Calculated properties

an As-site vacancy near the interface of Al₂O₃ atop As-terminated In₀.₅Ga₀.₅As(001) (interface 1 (Al₂O₃ on the upper As-terminated In₀.₅Ga₀.₅As(001) face), 1.1 Å into the In₀.₅Ga₀.₅As) was studied in HISS (remark: one site in one model; one charge is only metastable; the same calculation in HSE06 missed its lab check), where its transition level above valence band of In0.5Ga0.5As (+1/0) equals 1.15 eV and its transition level above valence band of In0.5Ga0.5As (0/-1) equals 1.32 eV.